Calculated properties

With r2SCAN, we obtain for the (010) surface plane of GaAgTe2 [P2_1/c, No. 14] (4.1 Å film) an ionisation energy of 5.62 eV.
Calculations on the (010) surface plane of Co5Ir [Cm, No. 8] (5.1 Å film) with PBEsol yield a vacuum work function of 4.73 eV.
With SOGGA, we obtain for the (11-20) surface plane of Al2CuNi [R3m, No. 160] (8.2 Å film) (remark: doubtful: it includes the strain energy of another functional's geometry) a surface energy of 1.58 J/m^2.
Calculations on a neutral Te interstitial (Te_{i}) in Mo6BaTe8 [R-3, No. 148] (30-atom cell, from the pure elements) with PBEsol yield an energy of formation of 1.98 eV.
Calculations on the (110) surface plane of GaScMg [F-43m, No. 216] (6.8 Å film) with PBEsol yield a vacuum work function of 3.95 eV.
Calculations on a sheet of RuSe2 [C2/m, No. 12] (2 layers) with LDA yield an electron affinity χ of 4.74 eV.
Calculations on a neutral vacancy on the Ga sublattice (V_{Ga}) (site 4 of 5) in a sheet of Ga5InTeSe5 (36-atom cell) with r2SCAN+rVV10 (remark: doubtful) yield a vacuum work function of 5.54 eV.
Calculations on a neutral vacancy on the Mo sublattice (V_{Mo}) (site 4 of 4) in Mo4WTaP6 [P1, No. 1] (36-atom cell) with OFR2 yield a density of states N(E) averaged over approximately E_F ± 0.4 eV of 0.405 states/eV per atom.
With MACE-MPA-0 (machine-learned potential), we obtain for a neutral Ga interstitial (Ga_{i}) in GaRh2YSi [P4/nmm, No. 129] (30-atom cell, from the pure elements) an energy of formation of 2.32 eV.
With PBEsol, we obtain for YFePd6 [P4/mmm] a density of states N(E) averaged over approximately E_F ± 0.4 eV of 0.743 states/eV per atom, a spin polarization near the Fermi level of -13.22 % and a largest local magnetic moment (spin contribution) of 3.368 Bohr magnetons.
With vdW-DF2, we obtain for Mn2RaO3 [C2/m, No. 12] a largest local magnetic moment (spin contribution) of 4.165 Bohr magnetons.
Calculations on a sheet of SbSeO [C2, No. 5] (2 layers) with PBEsol yield an ionisation energy of 4.93 eV.
Calculations on the (100) surface of MgZn2Se2Te [Imm2] (8.3 Å film) with LDA yield a calculated band gap of 2.21 eV.
With PET-OMAD-S (machine-learned potential), we obtain for Cd substituting for Al (next to 5 Al, 4 Co and 1 Sc) in ScCo4Al8 [Immm] (1 in 16) a substitution energy of 1.22 eV.
With r2SCAN, we obtain for a neutral Pd-on-Fe antisite defect (Pd_{Fe}) (next to 2 Fe and 10 Pd) in Pd5Fe3 [Cmmm, No. 65] (32-atom cell, Fe-rich) an energy of formation of 0.17 eV.
With HSE06, we obtain for CsK3NiO4 [Cm] a calculated band gap of 1.51 eV.
Calculations on the (11-20) surface plane of TiSi2C3 [P3m1, No. 156] (4.7 Å film) with PBEsol yield a calculated band gap of 0.00 eV.
With r2SCAN+rVV10, we obtain for Mo on the Te site (Mo_{Te}) in InSiTe3 [P-31m, No. 162] (1 in 18) (remark: doubtful: the moment doesn't fit the electron count, so bands are partly filled on this k-mesh) a net μ_spin per cell of 2.25 Bohr magnetons and a largest local magnetic moment (spin contribution) of 1.694 Bohr magnetons.
As measured, SnCdAs2 (I-42d) has a transverse speed of sound of 2.06 km/s and a Debye temperature of 223 K (from elastic constants). Calculations on chalcopyrite SnCdAs2 with MACE-MPA-0 (machine-learned potential) yield a C44 of 19.30 GPa, a Poisson's ratio (Hill) of 0.363, a longitudinal acoustic velocity (polycrystalline average) of 3.518 km s⁻¹, a shear sound speed (polycrystalline) of 1.633 km s⁻¹ and a Debye temperature from elastic constants of 177.4 K.
With r2SCAN, we obtain for Al2CaB2O7 [R32, No. 155] an a of 4.802 Å and a cell parameter along the c axis of 23.60 Å.
With HSE06, we obtain for Ni on the Cu site (Ni_{Cu}) in CuKS [Pnma, No. 62] (1 in 8) a calculated maximum gap around the Fermi energy of 2.656 eV, a calculated energy gap between occupied and unoccupied states of 2.656 eV, a net μ_spin per cell of 1 Bohr magnetons and a largest local magnetic moment (spin contribution) of 0.957 Bohr magnetons.
Calculations on a neutral vacancy on the Th sublattice (V_{Th}) in IrThSi3 [I4mm, No. 107] (25-atom cell, from the pure elements) with SevenNet-l3i5 (machine-learned potential) yield an energy of formation of 3.33 eV.
Calculations on a neutral In-on-Ga antisite defect (In_{Ga}) (site 3 of 3) in Ga6InAs7 [I-4m2, No. 119] (28-atom cell, from the pure elements) with PBEsol yield an energy of formation of 0.37 eV.
With PBEsol+D3(BJ), we obtain for Mg on the Pd site (Mg_{Pd}) in B20 AlPd (6.25% Mg) a density of states N(E) averaged over approximately E_F ± 0.4 eV of 0.169 states/eV per atom.
With SevenNet-0 (machine-learned potential), we obtain for In on the Mg site (In_{Mg}) in Pd9TaMg2 [P4/mmm, No. 123] (1 in 8) a substitution energy of 0.26 eV.
Calculations on a neutral vacancy on the As sublattice (V_{As}) (site 4 of 5) in Ga2In4PAs5 [Pmm2, No. 25] (24-atom cell, from the pure elements) with HSE06 (remark: doubtful: it includes the strain energy of another functional's geometry) yield an energy of formation of 2.66 eV.
Calculations on a sheet of CaSr2I6 [C2/m, No. 12] (1 layer) with TASK yield an electron affinity χ of 1.54 eV.
Calculations on the (010) surface plane of ZnBa2NAs [P2_1/m, No. 11] (6.2 Å film) with BEEF-vdW yield an ionisation energy of 3.25 eV.
With HSE12s, we obtain for a neutral vacancy on the Te sublattice (V_{Te}) (site 5 of 6) in Hg5CdTe6 [P3m1, No. 156] (36-atom cell) a calculated maximum gap around the Fermi energy of 0.283 eV and a calculated energy gap between occupied and unoccupied states of 0.283 eV.
Calculations on Cd on the Pu site (Cd_{Pu}) in PuBr3 [Cmcm, No. 63] (1 in 6) with r2SCAN-L (remark: doubtful: it includes the strain energy of another functional's geometry) yield a substitution energy of 4.21 eV.
With rev-vdW-DF2, we obtain for Si on the Bi site (Si_{Bi}) in tetradymite-type Bi2Te2Se (1 in 14) (remark: doubtful: it includes the strain energy of another functional's geometry) a substitution energy of 1.33 eV.
Calculations on CuSiO3 [Pmma] with MS1 (remark: not the ground state) yield a largest local magnetic moment (spin contribution) of 0.725 Bohr magnetons.